According to r²SCAN+rVV10, PdAuAl2 (P4/mmm, tetragonal) (remark: doubtful: it includes the strain energy of another functional's geometry) has a total energy with respect to the P-3m1 structure of -111.9 meV/atom.
At the r²SCAN+D4 level, zinc diarsenide (ZnAs2) (I4_122, tetragonal) (remark: doubtful: it includes the strain energy of another functional's geometry) shows a total energy with respect to the P-3m1 structure of -238.1 meV/atom.
At the HISS level, nickel dioxide (NiO2) (I4_1/amd, tetragonal) (remark: doubtful: it includes the strain energy of another functional's geometry) shows a total energy with respect to the P-3m1 structure of 271.4 meV/atom.
According to MS-B86bl, NiAs-type magnesium telluride (remark: doubtful: it includes the strain energy of another functional's geometry) has a total energy with respect to the P-3m1 structure of -7.28 meV/atom.
At the SCAN level, RbKNaSb (P-6m2) shows a total energy with respect to the P-3m1 structure of 3.79 meV/atom.
At the HSE06 level, PtAuPb2 (Pmma, orthorhombic) (remark: doubtful: it includes the strain energy of another functional's geometry) shows a total energy with respect to the P-3m1 structure of 34.92 meV/atom.
At the AM05 level, MgIr2Sn2 (P4/nmm) shows a total energy with respect to the P-3m1 structure of 203.4 meV/atom.
At the r²SCAN level, Nb2CSe2 (R-3m) (started as C2/m) (remark: doubtful: it includes the strain energy of another functional's geometry) shows a total energy with respect to the P-3m1 structure of 1.87 meV/atom.
At the TM level, Ge3Sn4 (C2/m) (remark: doubtful: it includes the strain energy of another functional's geometry) shows a total energy with respect to the P-3m1 structure of 9.41 meV/atom.
At the HSE06 level, Mg2Cu (P4/mmm, tetragonal) (remark: doubtful: it includes the strain energy of another functional's geometry) shows a total energy with respect to the P-3m1 structure of -73.81 meV/atom.
At the AM05 level, TiCuB (Cmcm, orthorhombic) (remark: doubtful: it includes the strain energy of another functional's geometry) shows a total energy with respect to the P-3m1 structure of -206.5 meV/atom.
According to SevenNet-l3i5+D3(BJ) (machine-learned potential), Sc2CI2 (R-3m, rhombohedral) (initial symmetry R-3m) has a total energy with respect to the P-3m1 structure of -1.21 meV/atom.
At the r²SCAN+rVV10 level, MoCoGaC (P63mc) shows a total energy with respect to the P-3m1 structure of -9.13 meV/atom.
According to WC, Zn2InSb2 (Fmm2, orthorhombic) (remark: doubtful: it includes the strain energy of another functional's geometry) has a total energy with respect to the P-3m1 structure of 41.82 meV/atom.